DFT results

YScO₃(001) [Pnma]/Sb₂S₃(100) [Pnma] heterojunction
functional: r2SCAN+rVV10 with HSE06 band edges
valence offset (film less substrate): -1.44 eV
conduction offset (film less substrate): 3.08 eV

Fm-3m Co2MnAl(110) on F-43m LiAlSi(110)
functional: r2SCAN+rVV10 with HSE06 band edges
remark: this method failed a lab check: a barrier's change between two metals on one substrate
electron barrier: 0.18 eV
hole barrier: 0.28 eV